First-principles data

formula; symmetry; system; method; remark; E_form [eV]
Ba2GaBi5; I4mm; neutral Ba vacancy, 32-atom cell, from the pure elements; mBEEF; doubtful: it includes the strain energy of another functional's geometry; 2.45
InYAl2N4; P3m1; neutral In interstitial, under +3% of biaxial strain in the (0001) plane (on the ordered crystal's own axes), 32-atom cell, from the pure elements; DFT-HSE06; doubtful: it includes the strain energy of another functional's geometry; 4.88
Ga4Al3As7; R3; neutral aluminum self-interstitial, 42 atoms per supercell, pure elements as reference; r2SCAN+SOC; doubtful: it includes the strain energy of another functional's geometry; 3.78
CaPd2GeSi; P4/nmm; neutral germanium antisite on the palladium site (4-fold site), 40 atoms per supercell, pure elements as reference; r2SCAN+SOC; -; 1.05
LaZnRhGe2; I-4m2; neutral missing rhodium atom, 25 atoms per supercell, pure elements as reference; DFT-HSE06; doubtful: it includes the strain energy of another functional's geometry; 1.62
YWN3; Pmc21; neutral N interstitial, 30-atom cell, from the pure elements; DFT-PBEsol; -; 2.69
IrRh; R-3m; neutral carbon interstitial defect, 32-atom supercell, Rh-rich conditions; DFT-r2SCAN; doubtful; 1.69
Al5As4Sb; Cm; neutral missing arsenic atom (site 4 of 4), 50 atoms per supercell, pure elements as reference; r2SCAN+D4; doubtful: it includes the strain energy of another functional's geometry; 4.55
Ta2V3W; R-3m; neutral V-on-W antisite, 24-atom cell, from the pure elements; DFT-HSE06; doubtful: it includes the strain energy of another functional's geometry; 0.39
Cd3Hg3SeTe5; Pmm2; neutral missing cadmium atom (site 1 of 3), 24 atoms per supercell, pure elements as reference; DFT-PBEsol; -; 2.44
Mg4CdZn3O8; P1; neutral missing zinc atom (site 2 of 3), 32 atoms per supercell, pure elements as reference; DFT-r2SCAN; -; 6.09
SrAg6Sn2; P4/mmm; neutral missing strontium atom, 36 atoms per supercell, pure elements as reference; PET-OMAD-S (machine-learned potential); -; 3.01
Rb4PbBr6; R-3c; neutral missing bromine atom, 44 atoms per supercell, pure elements as reference; DFT-r2SCAN; -; 3.44
Al2PAs; C2/m; neutral missing aluminum atom (next to 2 Al, 2 As and 4 P), 32 atoms per supercell, pure elements as reference; PET-OMAD-S (machine-learned potential); -; 1.83
Ga2Al2N3P; Cmm2; neutral aluminum antisite on the gallium site, 32 atoms per supercell, pure elements as reference; DFT (LDA); doubtful: it includes the strain energy of another functional's geometry; -1.34
NpB2; P6/mmm; neutral Np vacancy, 24-atom cell, B-rich; DFT-HSE06; doubtful: it includes the strain energy of another functional's geometry; 2.71